Calculations on an O atom (bonded to 1 In and 3 Zn; 3.10 Å from the defect) at an O vacancy holding one H (charge -1; as H on metal; the missing O was bonded to 1 Ga and 2 Zn; nearest metals Zn at 1.6 Å, Ga at 1.7 Å, Zn at 2.1 Å, Zn at 2.8 Å and Zn at 3.7 Å) in reduced-density amorphous InGaZnO4 (ρ = 5.24 g cm⁻³) with HSE06 on r²SCAN geometries (remark: such values missed their lab check; a learned potential made the glass; it may ionize in a larger cell; metals trap two of the electrons, and in HSE06 such forms are almost never as stable as charge +1) yield a ¹⁷O QCC (C_Q) of 1.86 MHz.